At the the study of adsorption in HSE06 (starting from r2SCAN+rVV10's structures) level, the (001) surface of Rb2Cu2ZrS4 (space group P42/mcm) (slab: large) shows a DFT-HSE06 adsorption energy of atomic hydrogen of 1.28 eV. At the the study of adsorption in HSE06 (starting from r2SCAN+rVV10's structures) level, the (001) surface of monoclinic YSbSe3 (space group P21/m) shows a DFT-HSE06 adsorption energy of atomic hydrogen of 1.27 eV. At the the study of adsorption in HSE06 (starting from r2SCAN's structures) level, the (001) surface of Hf5ZrOs4 (space group P4/mmm) (remark: on one of two sides that nearly tie) shows a DFT-HSE06 adsorption energy of atomic hydrogen of -1.057 eV. At the the study of adsorption in HSE06 (starting from r2SCAN's structures) level, the (10-10) surface of 2H delafossite AgAlO2 shows a DFT-HSE06 adsorption energy of atomic hydrogen of 0.52 eV. At the the study of adsorption in HSE06 (starting from r2SCAN's structures) level, the (010) surface of monoclinic Zr2NbC2 (space group C2/m) shows a DFT-HSE06 adsorption energy of atomic hydrogen of -1.095 eV. At the the study of adsorption in HSE06 (starting from r2SCAN's structures) level, the (100) surface of DyFeO3 (space group Pnma) shows a DFT-HSE06 adsorption energy of atomic hydrogen of -0.80 eV, a ΔE_ads(CH3) at the HSE06 level of 0.60 eV and a ΔE_ads(H) − ΔE_ads(CH3) (HSE06) of -1.40 eV. According to the study of adsorption in HSE06 (starting from r2SCAN's structures), the (201) surface of monoclinic Ti16C5N3 (space group Cm) (remark: on one of two sides that nearly tie) has a DFT-HSE06 adsorption energy of atomic hydrogen of -1.49 eV, a DFT-HSE06 adsorption energy of atomic nitrogen of -4.20 eV and an E_ads(H) − E_ads(N) (HSE06) of 2.72 eV. According to the study of adsorption in HSE06 (starting from r2SCAN's structures), the (01-12) surface of ilmenite-type MgSnO3 (space group R-3) has a DFT-HSE06 adsorption energy of atomic hydrogen of -0.75 eV. According to the study of adsorption in HSE06 (starting from r2SCAN's structures), the (111) surface of Rh3Ir (space group Pm-3m) has a DFT-HSE06 adsorption energy of atomic hydrogen of -0.727 eV. According to the study of adsorption in HSE06 (starting from r2SCAN's structures), the (112) surface of D022-TiGa3 (space group I4/mmm) has a DFT-HSE06 adsorption energy of atomic hydrogen of -0.28 eV. According to the study of adsorption in HSE06 (starting from r2SCAN's structures), the (0001) surface of K2Pd2Sn (space group P-3m1) has a DFT-HSE06 adsorption energy of atomic hydrogen of -0.15 eV, a ΔE_ads(CO) at the HSE06 level of -0.664 eV and a ΔE_ads(H) − ΔE_ads(CO) (HSE06) of 0.52 eV. At the the study of adsorption in HSE06 (starting from r2SCAN's structures) level, the (011) surface of triclinic Na4MnO4 (space group P-1) shows a DFT-HSE06 adsorption energy of atomic hydrogen of -0.97 eV. At the the study of adsorption in HSE06 (starting from r2SCAN's structures) level, the (100) surface of La3MgN (space group Pm-3m) (remark: on one of two sides that nearly tie) shows a DFT-HSE06 adsorption energy of atomic hydrogen of -0.83 eV. At the the study of adsorption in HSE06 (starting from r2SCAN's structures) level, the (001) surface of PrAsO4 (space group I41/a) (slab: large) shows a DFT-HSE06 adsorption energy of atomic hydrogen of 0.904 eV. According to the study of adsorption in HSE06 (starting from r2SCAN's structures), the (100) surface of TiMo7 (space group P4/mmm) has a DFT-HSE06 adsorption energy of atomic hydrogen of -1.063 eV. According to the study of adsorption in HSE06 (starting from r2SCAN's structures), the (010) surface of orthorhombic Ca2SnO4 (space group Pbam) has a DFT-HSE06 adsorption energy of atomic hydrogen of 0.10 eV.